Calculated properties

Q: What does the relaxation of a second structure type (r²SCAN) give for chalcopyrite ZGP (I-42d)?
A: The computed band gap E_g in the α-NaFeO2-type structure with the functional used is 0.00 eV.

Q: What does the relaxation of a second structure type (r²SCAN+rVV10) give for MgBeTe2 (I-42d)?
A: The computed band gap E_g in the α-NaFeO2-type structure with the functional used is 0.00 eV.